Task: estimate the PET-OMat-S (machine-learned potential) result for Zr₂W₄NbHfSi₈ (Pm).
Answer: GH 89.17 GPa, polycrystalline Young's modulus (Hill) 230.0 GPa, maximum zone-centre vibrational frequency of the computational cell 442.6 1/cm, ΔE_mix vs. Pm HfW₂ZrSi₄ and Pm NbW₂ZrSi₄ -1.077 meV atom⁻¹, ν (Hill average) 0.290 and longitudinal sound speed in the polycrystalline material 5.656 km s⁻¹

Task: estimate the SevenNet-0 (machine-learned potential) result for LaLuY2O6 (P3m1).
Answer: GH 27.28 GPa, polycrystalline Young's modulus (Hill) 76.59 GPa, elastic stiffness c11 207.9 GPa, elastic stiffness c12 140.7 GPa, elastic stiffness c13 94.60 GPa and elastic stiffness c33 152.8 GPa

Q: What does PET-OMat-S (machine-learned potential) give for Al6PSb5 (Pm)?
A: The GH is 29.54 GPa, the polycrystalline Young's modulus (Hill) is 74.54 GPa, the maximum zone-centre vibrational frequency of the computational cell is 384.8 1/cm, the ν (Hill average) is 0.262, the hardness (Vickers, empirical estimate) is 4.460 GPa and the longitudinal sound speed in the polycrystalline material is 4.846 km s⁻¹.

Q: What does DFT-PBEsol give for TaZrC₂ (P4/mmm)?
A: The GH is 207.9 GPa, the polycrystalline Young's modulus (Hill) is 503.1 GPa, the ν (Hill average) is 0.209, the longitudinal sound speed in the polycrystalline material is 7.353 km s⁻¹, the aggregate shear-wave velocity VS is 4.457 km s⁻¹ and the Debye temperature (elastic) is 645.1 K.

Task: estimate the PET-OMAD-S+D3(BJ) (machine-learned potential) result for Li₉PN₂ (R3̄m).
Answer: GH 25.19 GPa, polycrystalline Young's modulus (Hill) 63.99 GPa, maximum zone-centre vibrational frequency of the computational cell 764.2 1/cm, ν (Hill average) 0.270, longitudinal sound speed in the polycrystalline material 7.772 km s⁻¹ and aggregate shear-wave velocity VS 4.363 km s⁻¹

Q: What does PET-OMAD-S+D3(BJ) (machine-learned potential) give for ZrHfPb₂S₆ (Pmc2₁)?
A: The GH is 28.66 GPa, the polycrystalline Young's modulus (Hill) is 69.61 GPa, the maximum zone-centre vibrational frequency of the computational cell is 338.4 1/cm, the ΔE_mix vs. Pnma PbZrS₃ and Pnma PbHfS₃ is 0.107 meV atom⁻¹, the ν (Hill average) is 0.214 and the longitudinal sound speed in the polycrystalline material is 3.401 km s⁻¹.

Q: What does MACE-MPA-0+D3(BJ) (machine-learned potential) give for Li2TaNbO6 (R-3)?
A: The GH is 96.50 GPa, the polycrystalline Young's modulus (Hill) is 237.5 GPa, the elastic stiffness c11 is 275.2 GPa, the elastic stiffness c12 is 61.57 GPa, the elastic stiffness c13 is 98.93 GPa and the elastic stiffness c33 is 253.2 GPa.

Q: What does MACE-MPA-0 (machine-learned potential) give for Al₃Pd₂NiY₃ (P6̄)?
A: The GH is 33.44 GPa, the polycrystalline Young's modulus (Hill) is 88.26 GPa, the maximum zone-centre vibrational frequency of the computational cell is 260.6 1/cm, the ΔE_mix vs. P6̄2m YNiAl and P6̄2m YPdAl is 14.65 meV atom⁻¹, the ν (Hill average) is 0.320 and the longitudinal sound speed in the polycrystalline material is 4.676 km s⁻¹.

Q: What does PET-MAD-S 1.6 (machine-learned potential) give for ordered Ta₀.₆Nb₀.₄C (R3̄m)?
A: The GH is 132.0 GPa, the polycrystalline Young's modulus (Hill) is 333.7 GPa, the elastic stiffness c11 is 404.9 GPa, the elastic stiffness c12 is 123.5 GPa, the elastic stiffness c13 is 179.0 GPa and the elastic stiffness c33 is 345.6 GPa.

Task: estimate the MACE-MPA-0+D3(BJ) (machine-learned potential) result for MgGeO₃ (C2/m).
Answer: GH 44.83 GPa, polycrystalline Young's modulus (Hill) 121.7 GPa, ν (Hill average) 0.357, longitudinal sound speed in the polycrystalline material 6.543 km s⁻¹, aggregate shear-wave velocity VS 3.083 km s⁻¹ and Debye temperature (elastic) 476.3 K
Measurements on MgGeO3 (ilmenite structure, R-3) find a longitudinal speed of sound of 7.97 km/s (polycrystal) and a transverse speed of sound of 4.21 km/s (polycrystal).

Task: estimate the PET-OMat-S (machine-learned potential) result for NiPd₂Co (Pmmm).
Answer: GH 75.31 GPa, polycrystalline Young's modulus (Hill) 194.9 GPa, ν (Hill average) 0.294, longitudinal sound speed in the polycrystalline material 4.986 km s⁻¹, aggregate shear-wave velocity VS 2.693 km s⁻¹ and Debye temperature (elastic) 378.5 K

Task: estimate the EAM (force field) result for Co₅Fe₂ (C2/m).
Answer: GH 46.94 GPa, polycrystalline Young's modulus (Hill) 128.3 GPa, ν (Hill average) 0.366, longitudinal sound speed in the polycrystalline material 5.093 km s⁻¹, aggregate shear-wave velocity VS 2.340 km s⁻¹ and Debye temperature (elastic) 350.4 K

Task: estimate the MACE-MPA-0 (machine-learned potential) result for Zn₂Cs₂B₂AsP₃O₁₆ (P1).
Answer: GH 15.11 GPa, polycrystalline Young's modulus (Hill) 37.61 GPa, maximum zone-centre vibrational frequency of the computational cell 1113 1/cm, ΔE_mix vs. P1̄ CsZnBP₂O₈ and P1̄ CsZnBAs₂O₈ 1.519 meV atom⁻¹, ν (Hill average) 0.244 and longitudinal sound speed in the polycrystalline material 3.608 km s⁻¹

Task: estimate the DFT-PBEsol result for Ag2In2TeSe3 (Fmm2).
Answer: GH 14.00 GPa, polycrystalline Young's modulus (Hill) 38.51 GPa, maximum zone-centre vibrational frequency of the computational cell 199.4 1/cm, ΔE_mix vs. P4̄m2 AgInTe₂ and P4̄m2 AgInSe₂ 5.716 meV atom⁻¹, ν (Hill average) 0.375 and longitudinal sound speed in the polycrystalline material 3.450 km s⁻¹

Q: What does MACE-MPA-0 (machine-learned potential) give for ordered Si₁.₅Sn₀.₅C (Cmc2₁)?
A: The GH is 50.22 GPa, the polycrystalline Young's modulus (Hill) is 132.8 GPa, the maximum zone-centre vibrational frequency of the computational cell is 606.7 1/cm, the ν (Hill average) is 0.322, the longitudinal sound speed in the polycrystalline material is 6.676 km s⁻¹ and the aggregate shear-wave velocity VS is 3.418 km s⁻¹.

Task: estimate the SevenNet-l3i5 (machine-learned potential) result for Al₆AsP₅ (P31m).
Answer: GH 39.23 GPa, polycrystalline Young's modulus (Hill) 101.6 GPa, maximum zone-centre vibrational frequency of the computational cell 410.6 1/cm and ΔE_mix vs. P63mc AlP and P63mc AlAs -0.814 meV atom⁻¹

Q: What does DFT (LDA) give for Al₂InP₂As (P3m1)?
A: The GH is 39.95 GPa, the polycrystalline Young's modulus (Hill) is 102.4 GPa, the elastic stiffness c11 is 138.9 GPa and the elastic stiffness c12 is 51.55 GPa.

Q: What does SevenNet-l3i5 (machine-learned potential) give for AlLu₃O₆ (R3̄)?
A: The GH is 75.34 GPa, the polycrystalline Young's modulus (Hill) is 196.2 GPa, the elastic stiffness c11 is 292.0 GPa, the elastic stiffness c12 is 104.8 GPa, the elastic stiffness c13 is 120.3 GPa and the elastic stiffness c33 is 221.1 GPa.

Q: What does DFT-PBE give for ordered In₀.₅Ga₀.₅N (Cm)?
A: The GH is 72.03 GPa, the polycrystalline Young's modulus (Hill) is 184.8 GPa, the ν (Hill average) is 0.283, the hardness (Vickers, empirical estimate) is 10.88 GPa, the longitudinal sound speed in the polycrystalline material is 6.104 km s⁻¹ and the aggregate shear-wave velocity VS is 3.358 km s⁻¹.

Task: estimate the MACE-MPA-0 (machine-learned potential) result for CuAl₃Sc₄ (Im3̄m).
Answer: GH 52.44 GPa, polycrystalline Young's modulus (Hill) 129.3 GPa, maximum zone-centre vibrational frequency of the computational cell 296.8 1/cm and ν (Hill average) 0.233

Task: estimate the PET-OMat-S (machine-learned potential) result for SnV₂NbO₈ (Immm).
Answer: GH 89.14 GPa, polycrystalline Young's modulus (Hill) 229.4 GPa, maximum zone-centre vibrational frequency of the computational cell 704.2 1/cm, ν (Hill average) 0.287, longitudinal sound speed in the polycrystalline material 7.492 km s⁻¹ and aggregate shear-wave velocity VS 4.096 km s⁻¹

Task: estimate the PET-OMat-S (machine-learned potential) result for AlGaInN₃ (P2₁).
Answer: GH 91.94 GPa, polycrystalline Young's modulus (Hill) 230.8 GPa, ν (Hill average) 0.255, hardness (Vickers, empirical estimate) 13.88 GPa, longitudinal sound speed in the polycrystalline material 7.084 km s⁻¹ and aggregate shear-wave velocity VS 4.061 km s⁻¹

Task: estimate the PET-OMat-S+D3(BJ) (machine-learned potential) result for Pt₂Zr₂GeSi (R3m).
Answer: GH 63.07 GPa, polycrystalline Young's modulus (Hill) 167.4 GPa, elastic stiffness c11 251.4 GPa, elastic stiffness c12 120.9 GPa, elastic stiffness c13 111.5 GPa and elastic stiffness c33 259.1 GPa

Q: What does PET-OMAD-S (machine-learned potential) give for Al₄PSb₂As (Pmm2)?
A: The GH is 32.45 GPa, the polycrystalline Young's modulus (Hill) is 82.69 GPa, the maximum zone-centre vibrational frequency of the computational cell is 384.1 1/cm, the ΔE_mix vs. Pmm2 Al₄PAs₃ and Pmm2 Al₄PSb₃ is 20.23 meV atom⁻¹, the ν (Hill average) is 0.274 and the hardness (Vickers, empirical estimate) is 4.901 GPa.